First-principles data

According to DFT (PBE), CaF2-type cobalt disilicide has a density of states within about 0.4 eV of the Fermi level of 0.379 states/eV per atom.
At the DFT-LDA level, HfTi2WSi8 (space group Pm) shows a density of states within about 0.4 eV of the Fermi level of 0.408 states/eV per atom.
At the PBEsol+D3(BJ) level, Cl substituting for C in LaB4C2 (space group Amm2) (1 in 8) shows a density of states within about 0.4 eV of the Fermi level of 0.134 states/eV per atom.
At the DFT (PBEsol) level, the v<sub>N</sub><sup>×</sup> defect (site 4 of 4) in HfZr<sub>5</sub>N<sub>6</sub> (space group P2/m) (24-atom cell) shows a density of states within about 0.4 eV of the Fermi level of 0.326 states/eV per atom.
At the DFT (r2SCAN) level, Sb substituting for Ta in TaWS4 (space group P-6m2) (1 in 4) (remark: doubtful) shows a density of states within about 0.4 eV of the Fermi level of 0.196 states/eV per atom.
At the DFT (r2SCAN) level, the Au<sub>Cu</sub> defect in NiCuSi (space group F-43m) (1 in 8) shows a density of states within about 0.4 eV of the Fermi level of 0.457 states/eV per atom.
At the DFT (PBEsol) level, the O<sub>N</sub> defect in molybdenum mononitride (space group P6<sub>3</sub>/mmc) (25% O) shows a density of states within about 0.4 eV of the Fermi level of 0.590 states/eV per atom.
According to DFT (r2SCAN), the v<sub>W</sub><sup>×</sup> defect (site 1 of 2) in ordered W<sub>0.5</sub>Mo<sub>1.5</sub>N (space group Pmm2) (24-atom cell) has a density of states within about 0.4 eV of the Fermi level of 0.503 states/eV per atom.
According to DFT (r2SCAN), Sc<sub>3</sub>RuIr<sub>2</sub>P<sub>3</sub> (space group Amm2) has a density of states within about 0.4 eV of the Fermi level of 0.429 states/eV per atom.
At the DFT (PBEsol) level, Ge substituting for P in Ga2NP (space group R3m) (1 in 7) shows a density of states within about 0.4 eV of the Fermi level of 0.141 states/eV per atom.
According to DFT-LDA, the Mo<sub>Si</sub><sup>×</sup> defect (site 2 of 3) in MoSi<sub>3</sub>C<sub>4</sub> (space group P3m1) (32-atom cell) has a density of states within about 0.4 eV of the Fermi level of 0.355 states/eV per atom.
According to r2SCAN+D3(BJ)-ATM, La<sub>2</sub>Al<sub>2</sub>I (space group P6<sub>3</sub>/mmc) has a density of states within about 0.4 eV of the Fermi level of 0.405 states/eV per atom.